clean tungsten (110) surface, Mo(C6H6)2 adsorbed on a full inhibitor layer of aniline (bound by aniline → C6H6N* + ½ H2; 2.7 per nm²), cell footprint 1.48 nm²
functional: r²SCAN+rVV10
remark: not checked against measurements; a structure isn't fully relaxed
molecular adsorption energy (negative if bound): -0.81 eV

amorphous HfO₂ bearing 6.7 fluorine atoms per square nanometer, tricarbonyl(trimethylenemethane)ruthenium adsorbed on a full inhibitor layer of aniline (bound by aniline → aniline*; 3.3 per nm²), cell footprint 1.19 nm²
functional: r²SCAN+rVV10
remark: not checked against measurements; one patch of a glass that a learned potential made; the slab has a lower form
molecular adsorption energy (negative if bound): -0.61 eV

TiN(111), with a full layer of O in the places of the next N, and H on one O in three, carrying the product of O-H* + RuCpEt(CO)2 → O-RuEt(CO)2* + CpH, H2 adsorbed, cell footprint 0.93 nm²
functional: RPBE//r²SCAN+rVV10
remark: not checked against measurements; the precursor's own reaction is doubtful
molecular adsorption energy (negative if bound): 0.03 eV

clean ruthenium (0001) surface, trihydrido(trimethylamine)aluminium adsorbed on a full inhibitor layer of butanethiol (bound by BuSH → C4H9S* + ½ H2; 5.7 per nm²), cell footprint 1.57 nm²
functional: rev-vdW-DF2//r²SCAN+rVV10
remark: not checked against measurements
molecular adsorption energy (negative if bound): -0.29 eV

methyl-functionalized amorphous SiO₂ (model of SiOCH) with 2.8 Si-CH₃/nm² and 1.4 OH/nm², bis(1-dimethylamino-2-propoxo)nickel adsorbed, cell footprint 1.45 nm²
functional: HSE06-D3(BJ)//r²SCAN+rVV10
remark: not checked against measurements; one patch of a glass that a learned potential made; the slab may have a lower form
molecular adsorption energy (negative if bound): -1.45 eV

bare Cu(111), dicobalt hexacarbonyl tert-butylacetylene adsorbed, 1.48 nm² cell
functional: optB88-vdW//r²SCAN+rVV10
remark: not checked against measurements; a lower, reacted state exists; the adsorbed molecule has a nearly broken bond
molecular adsorption energy (negative if bound): -0.78 eV